Calculated properties

a-InGaZnO (In:Ga:Zn = 3:2:1), O atom (bonded to 3 In at 2.07 to 2.18 Å), defect-free, quenched sample 6 by r2SCAN with semicore states (remark: such values missed their lab check; a learned potential made the glass) -> ¹⁷O QCC (C_Q) 5.19 MHz
amorphous In-Ga-O with In:Ga = 1:2, O atom (bonded to 2 In and 1 Ga; to 3 In and 1 Ga without the defect; 2.45 Å from the defect) at an O vacancy holding one H (charge +1; as H on metal; the missing O was bonded to 2 In and 2 Ga; nearest metals Ga at 1.9 Å, In at 2.1 Å, In at 2.3 Å, Ga at 2.5 Å and Ga at 3.7 Å) by DFT (r2SCAN) (remark: such values missed their lab check; a learned potential made the glass; the structure isn't a minimum in HSE06) -> ¹⁷O QCC (C_Q) 4.09 MHz, asymmetry parameter of the nuclear quadrupole interaction 0.59
amorphous In-Zn-O with In:Zn = 1:3, O atom (bonded to 1 In and 3 Zn; 3.54 Å from the defect) at interstitial H (charge +1; as a hydroxyl; nearest metals Zn at 2.3 Å, In at 2.5 Å, In at 2.5 Å, In at 2.7 Å and In at 2.8 Å) by DFT (r2SCAN) (remark: such values missed their lab check; a learned potential made the glass) -> ¹⁷O QCC (C_Q) -2.11 MHz, asymmetry parameter of the nuclear quadrupole interaction 0.61
a-InGaZnO (In:Ga:Zn = 4:1:1), O atom (neighbours Zn at 2.05 Å (which has 4 O), In at 2.15 Å (5 O), In at 2.16 Å (6 O), In at 2.41 Å (6 O); 2.56 Å from the defect) at an O vacancy (charge +2; the missing O was bonded to 3 In and 2 Zn; nearest metals In at 2.3 Å, Zn at 2.5 Å, In at 2.5 Å, Zn at 2.5 Å and In at 2.6 Å) by LAK on r2SCAN geometries (remark: such values missed their lab check; a learned potential made the glass; includes a lasting rearrangement of the glass; the sign means little, as η is near 1) -> ¹⁷O QCC (C_Q) 2.15 MHz, asymmetry parameter of the nuclear quadrupole interaction 0.98